Calculated properties

ZnS (zinc sulphide) [No. 156], positive charge carriers (holes)
functional: r²SCAN with spin–orbit coupling
thermopower S with 1e+20 carriers/cm³ at 300 K: 184 μV/K
thermopower S with 1e+21 carriers/cm³ at 300 K: 64 μV/K

NaAuO2 [Cmcm]
functional: r2SCAN meta-GGA
mean on-site interatomic force constant (IFC) for Na: 43 N/m
mean on-site interatomic force constant (IFC) for Au: 483 N/m
mean on-site interatomic force constant (IFC) for O: 210 N/m

WMg3O6 [No. 148]
functional: r2SCAN meta-GGA
atomic volume: 10.9 A^3/atom

ZnPbF6 [No. 148], electrons as charge carriers
functional: HSE06 with spin–orbit coupling
maximum power factor divided by relaxation time at 300 K: 3.3 ×10¹⁰ W/(m K² s)
maximum power factor divided by relaxation time at 600 K: 9.0 ×10¹⁰ W/(m K² s)
maximum power factor divided by relaxation time at 900 K: 16 ×10¹⁰ W/(m K² s)

NaSbF6 [Fm-3m], electrons
functional: r²SCAN with spin–orbit coupling
maximum power factor divided by relaxation time at 300 K: 3.8 ×10¹⁰ W/(m K² s)
maximum power factor divided by relaxation time at 600 K: 10 ×10¹⁰ W/(m K² s)
maximum power factor divided by relaxation time at 900 K: 17 ×10¹⁰ W/(m K² s)

Hf2Se3S [No. 164]
functional: r²SCAN with spin–orbit coupling
remark: The undoped crystal's own electrons and holes change the coefficient by 10 μV/K or more up to 10¹⁹ per cm³ at 900 K, and the second set's often at heavier doping and lower temperature too. Those values hang on the gap, and on giving electrons and holes the same relaxation time. r2SCAN usually makes a gap too narrow. HSE06 gives these bands a gap of 1.05 eV
intrinsic carrier concentration at 600 K: 8.7e+16 cm⁻³
intrinsic carrier concentration at 900 K: 1.9e+18 cm⁻³

YAsSe [No. 62], positive charge carriers (holes)
functional: HSE06 with spin–orbit coupling
maximum power factor divided by relaxation time at 300 K: 11 ×10¹⁰ W/(m K² s)
maximum power factor divided by relaxation time at 600 K: 31 ×10¹⁰ W/(m K² s)
maximum power factor divided by relaxation time at 900 K: 48 ×10¹⁰ W/(m K² s)

GaGeAsSe [P3m1], holes
functional: HSE06 with spin–orbit coupling
thermopower S with 1e+18 carriers/cm³ at 900 K: 532 μV/K
thermopower S with 1e+19 carriers/cm³ at 900 K: 345 μV/K
thermopower S with 1e+20 carriers/cm³ at 900 K: 164 μV/K